Calculated properties

| crystal | system | functional | remark | molecular adsorption energy (negative if bound) [eV] |
|---|---|---|---|---|
| Ru (0001), bare | tetrakis(dimethylamido)hafnium adsorbed on a full inhibitor layer of thiophene (bound by thiophene → C4H4S*; 2.5 per nm²), supercell area of 1.57 nm² | r2SCAN+rVV10 | not checked against measurements | -1.03 |